a regular Si atom (as a self-trapping site) near the interface of monoclinic HfO2(001) on amorphous SiO2 (distance to interface 1 = 0.6 Å, in a-SiO₂, O coordination number 4) was studied in HSE06 (remark: one site in one model; a metastable level; the carrier is trapped on other atoms nearby; this method missed its lab check), where its thermodynamic transition level ε(+2/+1) referenced to the valence band maximum of monoclinic HfO₂ equals 1.32 eV, its (+2/+1) defect level below EC of monoclinic HfO₂ equals 4.36 eV, its (+2/+1) charge transition level above the VBM of amorphous SiO₂ equals 1.86 eV, its (+2/+1) charge transition level below the CBM of amorphous SiO₂ equals 5.61 eV, its thermodynamic transition level ε(+1/0) referenced to the valence band maximum of monoclinic HfO₂ equals 0.96 eV and its (+1/0) defect level below EC of monoclinic HfO₂ equals 4.72 eV.